Computed values

Q: What does ωB97M-V//ωB97X-D3(BJ) give for the gas-phase abstraction Ni(Me-amd)2 + H → Ni(CH3NC(CH3)NCH2)(Me-amd) + H2 (Me-amd: N,N'-dimethylacetamidinate) (remark: this method missed its lab check on activation energies; spin-contaminated)?
A: The activation enthalpy at 298 K (from separated reactants, doublet path) is -2.4 kJ/mol.